Simulation summary

- O vacancy with added H near the interface of monoclinic HfO₂(001) on amorphous SiO₂, 5.9 Å into the monoclinic HfO2 from interface 1: r2SCAN meta-GGA (remark: one site in one model; includes a wider rearrangement of the stack; its depth differs with its charge; the same calculation in HSE06 missed its lab check) trap energy above the monoclinic HfO₂ valence band, +1/-1 transition 4.39 eV